Calculated properties

When CsBi3Se5 [#62] is calculated with r2SCAN+rVV10, the density ρ is 6.59 g/cc, the E_hull (compound itself excluded from the hull) is -7 meV atom⁻¹ and the cohesive energy is 3.12 eV atom⁻¹.
We ran r2SCAN+rVV10 on In5Se5Br [P21/m] (no spin) and found that its density ρ is 5.91 g/cc and its cohesive energy is 3.24 eV atom⁻¹.